Calculated properties

Formula; Case; Theory; Remark; Result
decomposition of SiH4* to SiH3* + H* over silicon-terminated tetragonal MoSi2(112) with preadsorbed fluorine (14.5 atoms/nm²); slab area 1.24 × 10⁻¹⁴ cm² per cell; optB88-vdW//rev-vdW-DF2; "the same calculation in rev-vdW-DF2 missed its lab check on clean surfaces' barriers; the layer has a lower arrangement that the search missed; the barrier may be too high, as the path starts above the reactants' lowest state; the saddle has no imaginary mode on a rigid slab; the surface itself rearranges; the layer rearranges into a higher form than its reference, and a lower one may exist; may include a further rebuilding of the surface"; "apparent activation energy relative to the gas-phase reactant 0.95 eV; change in transition-state energy from the clean surface, with both energies relative to the gas 0.67 eV"
dissociation of adsorbed CH3OH into adsorbed CH2OH and H on F-precovered Mo(110) (10.7 F atoms per nm²); slab area 1.12 × 10⁻¹⁴ cm² per cell; rev-vdW-DF2; "this method missed its lab check on clean surfaces' barriers; the layer has a lower arrangement that the search missed; the barrier may be too high, as the path starts above the reactants' lowest state; counts from the reactant's rearranged layer; the top may be too high, as its layer is in a higher form than the reactant's; any barrier to entering the layer is left out"; apparent activation energy relative to the gas-phase reactant 0.13 eV
splitting of adsorbed H2 into 2 adsorbed hydrogen atoms on the ruthenium (10-15) surface carrying 5.9 C2H5 species per square nanometer; slab area 1.35 × 10⁻¹⁴ cm² per cell; RPBE//rev-vdW-DF2; "the barrier may be too high, as the path starts above the reactants' lowest state; counts from the reactant's rearranged layer; the top may be too high, as its layer is in a higher form than the reactant's; the search may have missed a lower arrangement of the layer"; "apparent activation energy relative to the gas-phase reactant 0.83 eV; change in transition-state energy from the clean surface, with both energies relative to the gas 1.11 eV"
reaction HCl* → Cl* + H* on Si-terminated ZrSi2(021) (axes c < a < b); -; RPBE//rev-vdW-DF2; "the saddle is mainly another motion than the bond's breaking; the top lies below the separated reactants or products"; apparent activation energy relative to the gas-phase reactant 0.15 eV
the reaction Rh(acac)3* → Rh(acac)2* + acac* on Rh(111) precovered with 2.5 CH3 per nm²; 1.57 nm² cell, acac: acetylacetonate; RPBE//rev-vdW-DF2; "the layer rearranges into a higher form than its reference, and a lower one may exist; the search may have missed a lower arrangement of the layer; any barrier to entering the layer is left out; DFT didn't follow the whole path; the saddle is mainly another motion than the bond's breaking"; apparent activation energy relative to the gas-phase reactant 2.84 eV
the reaction SiH3OC(CH3)(CHC(CH3)(O))* → acac* + SiH3* on Si-terminated NiSi2(111); acac: acetylacetonate; rev-vdW-DF2; this method missed its lab check; apparent activation energy relative to the gas-phase reactant -0.86 eV
reaction AlH3(N(CH3)3)* → AlH2(N(CH3)3)* + H* on Al-terminated θ-CuAl2(001) precovered with 2.2 acac per nm²; 1.83 nm² cell, acac: acetylacetonate; rev-vdW-DF2; "this method missed its lab check on clean surfaces' barriers; the layer has a lower arrangement that the search missed; the barrier may be too high, as the path starts above the reactants' lowest state; the layer rearranges into a higher form than its reference, and a lower one may exist"; apparent activation energy relative to the gas-phase reactant -0.11 eV
Al(C2H5)2I(ads) → Al(C2H5)I(ads) + C2H5(ads) on mixed-terminated (Al/Sc) Al3Sc(111); -; rev-vdW-DF2; this method missed its lab check; apparent activation energy relative to the gas-phase reactant -1.31 eV
reaction Ti(CH3CH(CH3)O)4* → Ti(CH3CH(CH3)O)3(CH3C(CH3)O)* + H* on Al-terminated Al3Ti(110) precovered with 5.9 CH3 per nm²; slab area 1.87 × 10⁻¹⁴ cm² per cell; RPBE//rev-vdW-DF2; the barrier may be too low, as DFT didn't follow the whole path; apparent activation energy relative to the gas-phase reactant 6.35 eV
dissociation of adsorbed HCOOH into adsorbed HCOO and H on F-precovered Ir(111) (11.6 F atoms per nm²); slab area 1.03 × 10⁻¹⁴ cm² per cell; optB88-vdW//rev-vdW-DF2; "the same calculation in rev-vdW-DF2 missed its lab check on clean surfaces' barriers; the barrier may be too high, as the path starts above the reactants' lowest state; any barrier to entering the layer is left out"; apparent activation energy relative to the gas-phase reactant -0.73 eV
surface reaction TiI4(ads) → TiI3(ads) + I(ads) on C49-TiSi2(021) with Si termination (lattice parameters a < c < b); -; rev-vdW-DF2; "this method missed its lab check; the saddle has no imaginary mode on a rigid slab; the surface itself rearranges; it probably has a faster way to split"; apparent activation energy relative to the gas-phase reactant -1.98 eV
cleavage of chlorine from surface-bound Si2Cl6, with SiCl2SiCl3 and Cl both staying adsorbed, on Mo3Si(110) terminated by silicon; -; RPBE//rev-vdW-DF2; DFT didn't follow the whole path; apparent activation energy relative to the gas-phase reactant 1.06 eV
cyclo[CH(CH2CH3)CH2CH2CH2CH2]* → cyclo[C(CH2CH3)CH2CH2CH2CH2]* + H* on Al/Ni-terminated NiAl(110); -; RPBE//rev-vdW-DF2; the barrier may be too low, as DFT didn't follow the whole path; apparent activation energy relative to the gas-phase reactant 2.04 eV
cleavage of the bond to I in SiI3N(C(CH3)(NCH(CH3)2))(CH(CH3)2)* yielding SiI2N(C(CH3)(NCH(CH3)2))(CH(CH3)2)* and one I adatom on the Ni-terminated δ-Ni2Si(100) slab (bulk axes b < a < c); -; rev-vdW-DF2; "this method missed its lab check; further bonds break past the saddle"; apparent activation energy relative to the gas-phase reactant -1.86 eV
bond-breaking step that turns adsorbed AlHCl2 into adsorbed AlCl2 plus hydrogen adatom on Al/Ir-terminated IrAl(110); -; rev-vdW-DF2; this method missed its lab check; apparent activation energy relative to the gas-phase reactant -2.86 eV
the reaction CH3CH2CH2CH3* → CH3CH2CH2CH2* + H* on Si-terminated CoSi2(111); -; RPBE//rev-vdW-DF2; -; apparent activation energy relative to the gas-phase reactant 1.71 eV
reaction NiCp2* → Ni(cyclo[CCHCHCHCH])(Cp)* + H* on Ni/Si-terminated NiSi(111) precovered with 2.6 H per nm²; slab area 1.54 × 10⁻¹⁴ cm² per cell; RPBE//rev-vdW-DF2; any barrier to entering the layer is left out; apparent activation energy relative to the gas-phase reactant 0.79 eV